Within DFT-r2SCAN, tetragonal Mg12PdIn3 in P4/mmm, tetragonal is found to have a reflectance (450 nm) of 80 %, a reflectance (550 nm) of 81 %, a reflectance (633 nm) of 85 % and a reflectance (650 nm) of 85 %.
Within DFT-r2SCAN, monoclinic Ca2NiZn in P2_1/m, monoclinic is found to have a reflectance (450 nm) of 56 %, a reflectance (550 nm) of 61 %, a reflectance (633 nm) of 59 % and a reflectance (650 nm) of 58 %.
monoclinic La6YIn2 in C2/m, monoclinic was studied in DFT-r2SCAN, where its reflectance (450 nm) equals 66 %, its reflectance (550 nm) equals 67 %, its reflectance (633 nm) equals 67 % and its reflectance (650 nm) equals 67 %.
monoclinic NiRh3Ge4 in Pm, monoclinic was studied in DFT-r2SCAN, where its reflectance (450 nm) equals 48 %, its reflectance (550 nm) equals 51 %, its reflectance (633 nm) equals 51 % and its reflectance (650 nm) equals 51 %.
Sc2RuPtGa4 in Amm2 was studied in DFT-r2SCAN, where its reflectance (450 nm) equals 50 %, its reflectance (550 nm) equals 48 %, its reflectance (633 nm) equals 55 % and its reflectance (650 nm) equals 55 %.
Within DFT-r2SCAN, tetragonal LaMgCu2Al in I-4m2, tetragonal is found to have a reflectance (450 nm) of 52 %, a reflectance (550 nm) of 61 %, a reflectance (633 nm) of 61 % and a reflectance (650 nm) of 60 %.
Y2RuSnC in P4/mmm was studied in DFT-r2SCAN, where its reflectance (450 nm) equals 54 %, its reflectance (550 nm) equals 51 %, its reflectance (633 nm) equals 52 % and its reflectance (650 nm) equals 52 %.
Within DFT-r2SCAN, hexagonal LaMg2 in P6_3/mmc, hexagonal is found to have a reflectance (450 nm) of 62 %, a reflectance (550 nm) of 69 %, a reflectance (633 nm) of 69 % and a reflectance (650 nm) of 68 %.
orthorhombic HfTi4In in Cmmm, orthorhombic was studied in DFT-r2SCAN, where its reflectance (450 nm) equals 56 %, its reflectance (550 nm) equals 57 %, its reflectance (633 nm) equals 58 % and its reflectance (650 nm) equals 58 %.
cubic Fe2VGe in Fm-3m, cubic was studied in DFT-r2SCAN, where its reflectance (450 nm) equals 60 %, its reflectance (550 nm) equals 56 %, its reflectance (633 nm) equals 54 % and its reflectance (650 nm) equals 54 %.
Within DFT-r2SCAN, hexagonal Sr2Pd3Zn in P6_3/mmc, hexagonal is found to have a reflectance (450 nm) of 48 %, a reflectance (550 nm) of 51 %, a reflectance (633 nm) of 52 % and a reflectance (650 nm) of 53 %.
hexagonal LuCuSn in P6_3mc, hexagonal was studied in DFT-r2SCAN, where its reflectance (450 nm) equals 50 %, its reflectance (550 nm) equals 58 %, its reflectance (633 nm) equals 58 % and its reflectance (650 nm) equals 57 %.
Within DFT-r2SCAN, monoclinic Pt3Te2 in C2/c, monoclinic is found to have a reflectance (450 nm) of 50 %, a reflectance (550 nm) of 54 %, a reflectance (633 nm) of 57 % and a reflectance (650 nm) of 58 %.
monoclinic Mg8Pt2In in C2/m, monoclinic was studied in DFT-r2SCAN, where its reflectance (450 nm) equals 78 %, its reflectance (550 nm) equals 78 %, its reflectance (633 nm) equals 77 % and its reflectance (650 nm) equals 78 %.
tetragonal YNi2Si2 in I4/mmm, tetragonal was studied in DFT-r2SCAN, where its reflectance (450 nm) equals 38 %, its reflectance (550 nm) equals 38 %, its reflectance (633 nm) equals 48 % and its reflectance (650 nm) equals 50 %.
Within DFT-r2SCAN, tetragonal BaSc2As2O in P4/mmm, tetragonal is found to have a reflectance (450 nm) of 34 %, a reflectance (550 nm) of 29 %, a reflectance (633 nm) of 28 % and a reflectance (650 nm) of 29 %.
hexagonal ErCo6Ge6 in P6/mmm, hexagonal was studied in DFT-r2SCAN, where its reflectance (450 nm) equals 47 %, its reflectance (550 nm) equals 46 %, its reflectance (633 nm) equals 45 % and its reflectance (650 nm) equals 45 %.
Within DFT-r2SCAN, monoclinic Sr2AgAu6Ga in C2/m, monoclinic is found to have a reflectance (450 nm) of 59 %, a reflectance (550 nm) of 63 %, a reflectance (633 nm) of 63 % and a reflectance (650 nm) of 63 %.
BaMg9In3 in C2/m was studied in DFT-r2SCAN, where its reflectance (450 nm) equals 77 %, its reflectance (550 nm) equals 77 %, its reflectance (633 nm) equals 77 % and its reflectance (650 nm) equals 77 %.
Ti3Ir in Immm was studied in DFT-r2SCAN, where its reflectance (450 nm) equals 52 %, its reflectance (550 nm) equals 59 %, its reflectance (633 nm) equals 61 % and its reflectance (650 nm) equals 61 %.
Within DFT-r2SCAN, tetragonal HfNbIr6 in P4/mmm, tetragonal is found to have a reflectance (450 nm) of 61 %, a reflectance (550 nm) of 57 %, a reflectance (633 nm) of 53 % and a reflectance (650 nm) of 52 %.
Ba2Ag3BiSb4 in P-4m2 was studied in r2SCAN+rVV10, where its reflectance (450 nm) equals 50 %, its reflectance (550 nm) equals 52 %, its reflectance (633 nm) equals 49 % and its reflectance (650 nm) equals 48 %.
monoclinic Ba2SrIn2Bi4 in C2/m, monoclinic was studied in r2SCAN+rVV10, where its reflectance (450 nm) equals 49 %, its reflectance (550 nm) equals 42 %, its reflectance (633 nm) equals 41 % and its reflectance (650 nm) equals 41 %.
Ti3GeC2 in P63/mmc was studied in DFT-r2SCAN, where its reflectance (450 nm) equals 47 %, its reflectance (550 nm) equals 50 %, its reflectance (633 nm) equals 51 % and its reflectance (650 nm) equals 52 %.